Simulation summary

a (010)-oriented orthorhombic TlTaSe3 surface [Pnma] (5.4 Å film) was studied in HSE12, where its E_vac − E_CBM equals 4.54 eV.